alpha-quartz silicon dioxide, Tc atom occupying a Si lattice site, charge +1, spin 1, about C2 symmetry, nucleus: Tc with 4 O at 1.80 Å, part of the defect and with the most spin | HSE06 (remark: not checked against measurements) | eQV_zz/h for the technetium-99 nucleus -12.6 MHz | asymmetry of the EFG tensor 0.08